Calculated properties

Formula  System  Theory  Remark  C_Q(¹¹⁵In) [MHz]
amorphous-phase InGaZnO₄  In atom (bonded to 6 O; 3.07 Å from the defect) at interstitial H (charge -1; as a hydroxyl; nearest metals Ga at 2.5 Å, In at 2.6 Å, Zn at 2.8 Å, Zn at 2.9 Å and In at 3.1 Å)  HSE06 on r2SCAN geometries  such values missed their lab check, which had only other elements; a learned potential made the glass; it may ionize in a larger cell; metals trap two of the electrons, and in HSE06 such forms are almost never as stable as charge +1  117